Computed values

When an O atom (bonded to 2 In and 1 Ga; 3.14 Å from the defect) at an O vacancy with one H 3.7 Å away (charge -1; as H on metal; the missing O was bonded to 1 In and 2 Ga; the metals nearest to the vacant site are In at 1.5 Å, In at 2.0 Å, In at 2.4 Å, In at 3.3 Å and Ga at 3.3 Å) in amorphous InGaO_x (In/Ga = 1/1) is calculated with r2SCAN (remark: such values missed their lab check; a learned potential made the glass; it may ionize in a larger cell; metals trap two of the electrons, and in HSE06 such forms are almost never as stable as charge +1), the quadrupole coupling C_Q of ¹⁷O is 5.30 MHz and the field-gradient asymmetry η is 0.58.
We ran r2SCAN on an O atom (bonded to 2 Ga and 1 Zn; 2.45 Å from the defect) at interstitial H (charge -1; as a hydroxyl; nearest metals Ga at 2.3 Å, Ga at 2.3 Å, Zn at 2.8 Å, Zn at 3.0 Å and In at 3.0 Å) in a-InGaZnO (In:Ga:Zn = 1:2:1) (remark: such values missed their lab check; a learned potential made the glass; metals trap two of the electrons, and in HSE06 such forms are almost never as stable as charge +1; includes a lasting rearrangement of the glass) and found that its quadrupole coupling C_Q of ¹⁷O is 4.48 MHz and its field-gradient asymmetry η is 0.11.
When an O atom (bonded to 1 In, 1 Ga and 2 Zn; to 2 In, 1 Ga and 1 Zn without the defect; 2.57 Å from the defect) at interstitial H (charge -1; as H on metal; nearest metals Ga at 1.8 Å, In at 1.9 Å, Ga at 2.6 Å, In at 2.8 Å and Zn at 3.5 Å) in amorphous InGaZnO4 (cooled at 3 K/ps) is calculated with HSE06 on r²SCAN geometries (remark: such values missed their lab check; a learned potential made the glass; usually not the lowest form at this charge; includes a lasting rearrangement of the glass; the sign means little, as η is near 1), the quadrupole coupling C_Q of ¹⁷O is 3.21 MHz.
When an O atom (bonded to 1 In and 2 Ga at 1.85 to 2.18 Å) in a-InGaZnO (In:Ga:Zn = 1:4:1) (no defects, quench #3) is calculated with r2SCAN (remark: such values missed their lab check; a learned potential made the glass), the quadrupole coupling C_Q of ¹⁷O is 6.34 MHz and the field-gradient asymmetry η is 0.09.
When an O atom (bonded to 1 In, 1 Ga and 2 Zn; 3.73 Å from the defect) at an O vacancy with one H 3.5 Å away (charge -1; as H on metal; the missing O was bonded to 1 In, 1 Ga and 1 Zn; the metals nearest to the vacant site are Zn at 1.7 Å, In at 1.9 Å, In at 2.4 Å, Zn at 3.3 Å and In at 3.4 Å) in amorphous In-Ga-Zn oxide (In:Ga:Zn = 2:1:2) is calculated with LAK on r²SCAN geometries (remark: such values missed their lab check; a learned potential made the glass; it may ionize in a larger cell; metals trap two of the electrons, and in HSE06 such forms are almost never as stable as charge +1), the quadrupole coupling C_Q of ¹⁷O is 0.83 MHz.
We ran LAK on r²SCAN geometries on an O atom (bonded to 4 Zn; 3.73 Å from the defect) at interstitial H (charge -1; as H on metal; nearest metals Zn at 1.6 Å, Zn at 1.6 Å, Zn at 2.6 Å, Zn at 2.7 Å and Zn at 2.9 Å) in amorphous In-Zn oxide (In:Zn = 1:5) (remark: such values missed their lab check; a learned potential made the glass; the structure isn't a minimum in HSE06; usually not the lowest form at this charge; includes a lasting rearrangement of the glass) and found that its quadrupole coupling C_Q of ¹⁷O is 2.35 MHz.
When an O atom (bonded to 2 In and 1 Ga at 1.88 to 2.06 Å) in amorphous In-Ga oxide (In:Ga = 1:2) (defect-free, quenched sample 3) is calculated with r2SCAN (remark: such values missed their lab check; a learned potential made the glass), the quadrupole coupling C_Q of ¹⁷O is 5.43 MHz and the field-gradient asymmetry η is 0.88.
When an O atom (bonded to 2 In and 2 Ga; 3.21 Å from the defect) at an O vacancy (charge 0; the missing O was bonded to 1 In and 2 Ga; nearest metals Ga at 1.5 Å, In at 1.8 Å, Ga at 2.3 Å, Ga at 3.2 Å and Ga at 3.4 Å) in amorphous InGaO_x (In/Ga = 1/5) is calculated with r2SCAN (remark: such values missed their lab check; a learned potential made the glass), the quadrupole coupling C_Q of ¹⁷O is -1.95 MHz and the field-gradient asymmetry η is 0.66.
We ran LAK on r²SCAN geometries on an O atom (bonded to 4 Zn; 3.20 Å from the defect) at an O vacancy (charge 0; the missing O was bonded to 1 Ga and 3 Zn; nearest metals Zn at 1.6 Å, Ga at 1.6 Å, Zn at 2.4 Å, Zn at 2.4 Å and Ga at 3.2 Å) in amorphous GaZnO_x (Ga/Zn = 1/5) (remark: such values missed their lab check; a learned potential made the glass) and found that its quadrupole coupling C_Q of ¹⁷O is -1.79 MHz.
When an O atom (bonded to 4 Zn; 3.29 Å from the defect) at interstitial H (charge -1; as a hydroxyl; nearest metals Zn at 2.5 Å, Zn at 2.5 Å, Zn at 2.5 Å, Zn at 2.8 Å and Ga at 3.2 Å) in a-InGaZnO (In:Ga:Zn = 1:1:4) is calculated with HSE06 on r²SCAN geometries (remark: such values missed their lab check; a learned potential made the glass; it may ionize in a larger cell; metals trap two of the electrons, and in HSE06 such forms are almost never as stable as charge +1), the quadrupole coupling C_Q of ¹⁷O is -1.57 MHz.
When an O atom (bonded to 2 In and 2 Ga; 3.88 Å from the defect) at an O vacancy (charge 0; the missing O was bonded to 1 In and 2 Ga; nearest metals In at 1.8 Å, Ga at 1.8 Å, Ga at 2.7 Å, Ga at 3.0 Å and In at 3.6 Å) in amorphous InGaO_x (In/Ga = 2/1) is calculated with LAK on r²SCAN geometries (remark: such values missed their lab check; a learned potential made the glass; the structure isn't a minimum in HSE06; it may ionize in a larger cell), the quadrupole coupling C_Q of ¹⁷O is 1.65 MHz.
When an O atom (bonded to 3 Ga; 3.68 Å from the defect) at interstitial H (charge +1; as a hydroxyl; nearest metals Ga at 2.4 Å, Zn at 2.5 Å, Ga at 3.0 Å, Ga at 3.1 Å and Ga at 3.2 Å) in amorphous Ga-Zn oxide (Ga:Zn = 5:1) is calculated with r2SCAN (remark: such values missed their lab check; a learned potential made the glass), the quadrupole coupling C_Q of ¹⁷O is 3.74 MHz and the field-gradient asymmetry η is 0.47.
We ran HSE06 on r²SCAN geometries on an O atom (of a hydroxyl; neighbours Zn at 1.98 Å (which has 4 O), In at 2.09 Å (5 O), In at 2.52 Å (6 O); H at 0.977 Å; 0.98 Å from the defect) at interstitial H (charge -1; as a hydroxyl; nearest metals In at 2.4 Å, In at 2.5 Å, In at 2.6 Å, Zn at 2.6 Å and In at 2.9 Å) in amorphous InZnO_x (In/Zn = 2/1) (remark: such values missed their lab check; a learned potential made the glass; the structure isn't a minimum in HSE06; it may ionize in a larger cell; metals trap two of the electrons, and in HSE06 such forms are almost never as stable as charge +1; includes a lasting rearrangement of the glass) and found that its quadrupole coupling C_Q of ¹⁷O is -4.79 MHz and its field-gradient asymmetry η is 0.76.
When an O atom (bonded to 1 Ga and 2 Zn at 1.81 to 1.95 Å) in amorphous GaZnO_x (Ga/Zn = 1/2) (no defects, quench #3) is calculated with r2SCAN (remark: such values missed their lab check; a learned potential made the glass), the quadrupole coupling C_Q of ¹⁷O is 5.43 MHz and the field-gradient asymmetry η is 0.45.
When an O atom (bonded to 3 Ga; 3.35 Å from the defect) at interstitial H (charge -1; as a hydroxyl; nearest metals Ga at 2.4 Å, Ga at 2.5 Å, Ga at 2.7 Å, Ga at 3.3 Å and Ga at 3.3 Å) in amorphous-phase Ga$_{2}$O$_{3}$ is calculated with LAK on r²SCAN geometries (remark: such values missed their lab check; a learned potential made the glass; metals trap two of the electrons; includes a lasting rearrangement of the glass; the sign means little, as η is near 1), the quadrupole coupling C_Q of ¹⁷O is -3.85 MHz.
When an O atom (bonded to 2 In and 2 Zn; 2.48 Å from the defect) at an O vacancy holding two H (charge +2; as one H on metal and a hydroxyl; the missing O was bonded to 2 In and 2 Zn; nearest metals In at 2.1 Å, Zn at 2.1 Å, Zn at 2.4 Å, In at 2.8 Å and Zn at 3.0 Å) in amorphous InZnO_x (In/Zn = 1/2) is calculated with HSE06 on r²SCAN geometries (remark: such values missed their lab check; a learned potential made the glass), the quadrupole coupling C_Q of ¹⁷O is 1.81 MHz.